monoclinic HfO2 (space group No. 14), Co atom occupying a Hf lattice site (CoHf), overall spin moment 2 μB when the defect charge is +1, 3 μB when it is 0, metastable arrangement when it is 0
functional: HISS
remark: the same atoms are lower as another defect; the spin is unsure; a lower electronic state was found; such values missed their lab check
vertical emission energy for radiative capture of an electron by the defect in charge state +1: 4.35 eV